DFT results

Mo5OsSi12 (C2/m), hydrogen interstitial (H_i) by r2SCAN -> single-atom hydrogen binding energy in the host -1.77 eV, ΔV on adding one H atom 3.8 Å^3, change in total cell magnetisation on addition of one hydrogen atom 0.00 μ_B
KLiCdTe2 (Cmc21), interstitial H by r2SCAN+rVV10 -> single-atom hydrogen binding energy in the host -1.77 eV, ΔV on adding one H atom 4.6 Å^3, change in total cell magnetisation on addition of one hydrogen atom 1 μ_B
Lu2MgSiO6 (P21/c), hydrogen interstitial (H_i) by r2SCAN -> single-atom hydrogen binding energy in the host -3.39 eV, ΔV on adding one H atom 3.2 Å^3, change in total cell magnetisation on addition of one hydrogen atom 1 μ_B
LiMg3Cu4Sb4 (P-43m), hydrogen interstitial (H_i) by r2SCAN -> single-atom hydrogen binding energy in the host -0.91 eV, ΔV on adding one H atom 6.4 Å^3, change in total cell magnetisation on addition of one hydrogen atom 0.00 μ_B
Ti4C3N (R-3m), interstitial H by r2SCAN -> single-atom hydrogen binding energy in the host -1.26 eV, ΔV on adding one H atom 2.5 Å^3, change in total cell magnetisation on addition of one hydrogen atom 0.00 μ_B
BeAl2SnN4 (Pc), hydrogen interstitial (H_i) by r2SCAN -> single-atom hydrogen binding energy in the host -2.18 eV, ΔV on adding one H atom 9.6 Å^3, change in total cell magnetisation on addition of one hydrogen atom 0.90 μ_B
Ni2ZnSi (Fm-3m), hydrogen interstitial (H_i) by r2SCAN (remark: in a cell of 16 atoms) -> single-atom hydrogen binding energy in the host -1.19 eV, ΔV on adding one H atom 5.1 Å^3
Y6Cu16Zn7 (Fm-3m), interstitial H by r2SCAN -> single-atom hydrogen binding energy in the host 0.98 eV, ΔV on adding one H atom -2.1 Å^3, change in total cell magnetisation on addition of one hydrogen atom 0.00 μ_B
NiZnAs (P-43m), hydrogen interstitial (H_i) by r2SCAN -> single-atom hydrogen binding energy in the host -1.07 eV, ΔV on adding one H atom 6.5 Å^3, change in total cell magnetisation on addition of one hydrogen atom 0.00 μ_B
Co12Zn3InN3 (Amm2), hydrogen interstitial (H_i) by r2SCAN -> single-atom hydrogen binding energy in the host 0.19 eV, ΔV on adding one H atom 1.3 Å^3, change in total cell magnetisation on addition of one hydrogen atom -0.74 μ_B, decrease in total magnetic moment on adding one H atom 0.74 μ_B
Li5Au6Al (P2/m), interstitial H by r2SCAN -> single-atom hydrogen binding energy in the host -0.08 eV, ΔV on adding one H atom 2.0 Å^3, change in total cell magnetisation on addition of one hydrogen atom 0.00 μ_B
Fe2NiSi3 (Cmmm), interstitial H by r2SCAN -> single-atom hydrogen binding energy in the host -1.36 eV, ΔV on adding one H atom 13.2 Å^3, change in total cell magnetisation on addition of one hydrogen atom -11.10 μ_B
ScZr2VN4 (I4/mmm), interstitial H by r2SCAN -> single-atom hydrogen binding energy in the host -1.82 eV, ΔV on adding one H atom 3.5 Å^3, change in total cell magnetisation on addition of one hydrogen atom 0.22 μ_B
CoPd2 (P4/nmm), hydrogen interstitial (H_i) by r2SCAN -> single-atom hydrogen binding energy in the host 0.18 eV, ΔV on adding one H atom 4.0 Å^3, change in total cell magnetisation on addition of one hydrogen atom -1 μ_B, decrease in total magnetic moment on adding one H atom 1.00 μ_B
Fe2MnGe (Cmcm), hydrogen interstitial (H_i) by r2SCAN (remark: in a cell of 16 atoms) -> single-atom hydrogen binding energy in the host 0.00 eV, ΔV on adding one H atom 0.1 Å^3
B20 osmium monosilicide, hydrogen interstitial (H_i) by r2SCAN -> single-atom hydrogen binding energy in the host -1.52 eV, ΔV on adding one H atom 3.8 Å^3, change in total cell magnetisation on addition of one hydrogen atom 0.00 μ_B
Re2Al (I4/mmm), hydrogen interstitial (H_i) by r2SCAN -> single-atom hydrogen binding energy in the host -0.71 eV, ΔV on adding one H atom 3.0 Å^3, change in total cell magnetisation on addition of one hydrogen atom 0.00 μ_B
MoAlSi (Pnma), hydrogen interstitial (H_i) by r2SCAN -> single-atom hydrogen binding energy in the host 0.08 eV, ΔV on adding one H atom 2.3 Å^3, change in total cell magnetisation on addition of one hydrogen atom 0.00 μ_B
W2MoGeSi5 (Fmm2), hydrogen interstitial (H_i) by r2SCAN (remark: in a cell of 27 atoms) -> single-atom hydrogen binding energy in the host -1.42 eV, ΔV on adding one H atom 3.1 Å^3
CdInSbTe (Pmn21), interstitial H by r2SCAN+rVV10 -> single-atom hydrogen binding energy in the host -1.70 eV, ΔV on adding one H atom 24.3 Å^3, change in total cell magnetisation on addition of one hydrogen atom 0.00 μ_B
Na6Ba3Zr26N39 (P1), hydrogen interstitial (H_i) by r2SCAN -> single-atom hydrogen binding energy in the host 1.82 eV, ΔV on adding one H atom -0.9 Å^3, change in total cell magnetisation on addition of one hydrogen atom 0.00 μ_B
ReAlSi (P4/nmm), interstitial H by r2SCAN (remark: may include the filling of a band) -> single-atom hydrogen binding energy in the host -1.51 eV
Ta5Ge3 (I4/mcm), hydrogen interstitial (H_i) by r2SCAN -> single-atom hydrogen binding energy in the host -0.01 eV, ΔV on adding one H atom 2.6 Å^3, change in total cell magnetisation on addition of one hydrogen atom 0.00 μ_B
W2ReSi6 (C2/m), interstitial H by r2SCAN -> single-atom hydrogen binding energy in the host -2.07 eV, ΔV on adding one H atom 3.6 Å^3, change in total cell magnetisation on addition of one hydrogen atom 0.00 μ_B